First-principles data

RPBE run on H-containing symmetric tilt CSL boundary Σ13 (320)[001] in fcc-Cu, 1.45 solute atoms per nm² (remark: the same calculation in r2SCAN missed its lab check) finished: energy change on moving the solute from its most stable bulk Cu site to the most stable segregation site (negative if bound) = -0.19 eV